Calculated properties

When the reaction Ru(CH2CHCHCH2)(PhEt)* + O* → Ru(CH2CHCHCH)(PhEt)* + OH* on Ru(0001) precovered with 5.0 O per nm² (1.59 nm² cell, PhEt: ethylbenzene) is calculated with optB88-vdW//rev-vdW-DF2 (remark: the same calculation in rev-vdW-DF2 missed its lab check on clean surfaces' barriers; a pose with a barely broken bond is lower; an adsorbed state may be short-lived), the activation barrier with respect to the separately adsorbed reactants is 1.44 eV.
When the reaction Si2H6* + F* → SiH3SiH2* + HF* on Mo(110) precovered with 7.1 F per nm² (1.12 nm² cell) is calculated with rev-vdW-DF2 (remark: this method missed its lab check on clean surfaces' barriers; the layer rearranges into a higher form than its reference, and a lower one may exist; an adsorbate has partly split; an adsorbed state may be short-lived; it may split as it lands; the barrier may be far too high, as the path may not begin at the reactant's lowest pose), the activation barrier with respect to the separately adsorbed reactants is 2.63 eV.
We ran rev-vdW-DF2 on the reaction IrCp(CO)2* + O* → Ir(cyclo[CCHCHCHCH])(CO)2* + OH* on Ir(100) (remark: this method missed its lab check; an adsorbate's ring lies on the surface, and has nearly left its metal) and found that its activation barrier with respect to the separately adsorbed reactants is 1.40 eV.